Simulation summary

hydroxylated (0001) surface of hexagonal La<sub>2</sub>O<sub>3</sub> with 10.0 OH groups per nm², surface O atom (bonded to H and 3 La, and to Mo of the adsorbate; donating an H bond to Cl; 0.1 Å below the adsorbate-free surface's top heavy atom) beside intact adsorbed MoO2Cl2, coverage = 0.83/nm2
functional: r2SCAN ΔSCF on r2SCAN+rVV10 geometries
remark: its lab check passed, but had no case like this; one of several forms of this termination; the surface is metastable, as it has a lower form; partly dissociated, with a bond stretched by over 18%; the substrate's O line converged slowly; a bond of the surface opens
initial-state part of the O 1s shift (relative to the substrate's own line): 1.30 eV